Computed values

| crystal | symmetry | case | functional | remark | cell volume per atom [Å^3/atom] |
|---|---|---|---|---|---|
| C4 Si1 Ta2 W1 | P3m1 | - | DFT-r2SCAN | - | 13 |
| Co1 Fe5 Pt4 | Pmmm | - | MACE-MPA-0 (machine-learned potential) | - | 14 |
| HfZr3STe7 | P3m1 | at 3 GPa | r2SCAN+D3(BJ) | - | 27 |
| Co1 Pt7 | Fm-3m | - | DFT-r2SCAN | - | 15 |
| ZrAlNi6 | P4/mmm | - | MACE-MPA-0 (machine-learned potential) | - | 12 |
| Cu1 Ru3 | Pmm2 | - | DFT-r2SCAN | - | 13 |
| Pb2AlTaO6 | P4/mmm | P4/mmm order with 67% unlike pairs | DFT-r2SCAN | - | 12 |
| Ag2 Ba1 Se2 Si1 Te2 | Fmm2 | - | DFT-HSE06 | - | 29 |
| C4H6Se | C2/c | - | r2SCAN+D3(BJ) | - | 11 |
| Ga7P2As2Sb3 | R3m | - | DFT-r2SCAN | - | 25 |
| Al1 Pt3 | I4/mcm | - | EAM (force field) | doubtful | 15 |
| Cu3 Na1 Se2 | R-3m | - | DFT-r2SCAN | - | 18 |